First-principles data

We ran rev-vdW-DF2 on a single Mo atom adsorbed on the bare ($\bar{1}$11) surface of monoclinic ZrO$_2$ (unreacted with the surface) (remark: the same calculation in r2SCAN+rVV10 missed its lab check; rests on an intact structure that is metastable against reacting with the surface) and found that its E$_b$ = E$_{slab}$ + E$_{atom}$ − E$_{slab}$+atom is 1.92 eV.
When the point defect B$_\text{O}$ in ZnO (zinc monoxide) (q = +3, B relaxed into a vacancy–B_i-like complex, phonon–electron scattering omitted, n$_{def}$ = 1 × 10^20 cm^-3, directional avg.) is calculated with HSE06 (partly with r2SCAN force constants) + T-matrix and Boltzmann transport (remark: the same calculation in r2SCAN missed its lab check on dopants that give free carriers; the defect's scattering is probably a little low; from a small supercell, whose images affect the defect strongly; the force constants are rough), the suppression of the phonon thermal conductivity at 300 K is 63 % and the defect-induced thermal resistivity at 300 K is 31 m K/kW.
We ran PBEsol on the S$_\text{Ge}$-O$_\text{i}$ associate in Ge (germanium) (at the measured lattice, charge +2, Cs symmetry, local vibrational mode: the 3rd highest of 3) and found that its harmonic vibrational frequency (64-site supercell, single k-point) is 302 cm-1.
We ran r2SCAN on an O atom (bonded to 3 In and 1 Zn; 2.73 Å from the defect) at an O vacancy holding two H (charge 0; as two H on metals; the missing O was bonded to 1 In and 2 Ga; nearest metals Ga at 2.0 Å, In at 2.1 Å, Ga at 2.5 Å, In at 3.0 Å and Ga at 3.4 Å) in a-In–Ga–Zn–O with cation ratio In:Ga:Zn = 2:3:1 (remark: not checked against measurements; a learned potential made the glass; with the core hole its sign may differ) and found that its initial-state O 1s core-level shift (CLS) from the mean O binding energy in the defect-free film is 0.19 eV and its initial-state O 1s core-level shift (CLS) from the same atom's binding energy in the pristine structure is 0.08 eV.